## orthorhombic FeAl6 [Cmcm, orthorhombic], Al-site Zn (site 2 of 3), sublattice concentration 1/24
BEEF-vdW results
average DOS within approximately ±0.4 eV of the Fermi level: 0.323 states/eV per atom

## IrAgCu6 [P4/mmm]
r2SCAN+SOC results
average DOS within approximately ±0.4 eV of the Fermi level: 0.562 states/eV per atom

## orthorhombic PdF4 [Fdd2, orthorhombic]
r2SCAN+rVV10 results
calculated largest gap near E_F: 1.285 eV
calculated gap between the highest occupied and lowest unoccupied levels: 1.285 eV

## triclinic TlC4O2F2 [P-1, triclinic]
HSE06 results
remark: doubtful: it relaxed to a cell whose proportions differ from the given one's by over 8%
calculated largest gap near E_F: 4.460 eV
calculated gap between the highest occupied and lowest unoccupied levels: 4.460 eV

## tetragonal Pt2PdNi6(100) slab [P42/mnm, tetragonal], 3.8 Å thin film
PBEsol+SOC results
average DOS within approximately ±0.2 eV of the Fermi level: 1.739 states/eV per atom
largest single-site spin moment (m_max): 0.900 μB
max. abs. orbital moment on a single atom: 0.135 μB

## tetragonal Fe8Pt [I4/mmm, tetragonal]
PET-OMat-S (machine-learned potential) results
Voigt–Reuss–Hill shear modulus: 74.23 GPa
modulus of elasticity (Hill average): 192.0 GPa
elastic tensor component C11: 214.9 GPa
elastic tensor component C12: 122.3 GPa
elastic tensor component C13: 126.5 GPa
elastic tensor component C33: 213.7 GPa

## tetragonal IrNiSn4 [P4/mmm, tetragonal]
PBEsol results
bulk modulus K: 111 GPa

## orthorhombic Y5Rh2Pd [Fmmm, orthorhombic], neutral Pd antisite on the Rh site, 32 atoms/cell
r²SCAN results
average DOS within approximately ±0.4 eV of the Fermi level: 0.814 states/eV per atom